Calculated properties

compound; system; method; remark; two-surface average ionization energy (IE) [eV]; depth of the conduction band minimum below the vacuum level, averaged over both faces [eV]
T-phase (P42/nmc) HfO2 (001) film with 6 layers of metal ions and vacuum on both sides; indexing cell: 3.6 × 3.6 × 5.2 Å, surface substitution: O → 2 Cl, count on each face: 1 per 25 Å² cell; HSE06 on r2SCAN+rVV10 geometries; "not checked against measurements; it may have no barrier to the lower form; only metastable; the k-mesh can miss a band edge"; 8.51; 4.00
vacuum-separated ZrO2 (100) slab containing 6 cation planes and constructed from the non-centrosymmetric orthorhombic structure (space group Pca2_1); polar axis ∥ c, 1 (3 O → 2 N)/26 Å² per face; HSE06 on r2SCAN+rVV10 geometries; "not checked against measurements; the k-mesh can miss a band edge"; 7.46; 3.37